Calculated properties

* RuScSr2O6 in R-3, rhombohedral, Li_i (q = 0) center, 30-atom host supercell: HSEsol (remark: not the ground state) calculated widest gap near the Fermi level 1.015 eV, net spin moment of the cell 8 μB, largest spin moment on one atom 1.725 μB
* Cr5Te6Se2 in C2/m, monoclinic: PBEsol+DMFT largest lasting moment of a d shell in the paramagnet 3.380 μB, largest instantaneous moment of a d shell 3.606 μB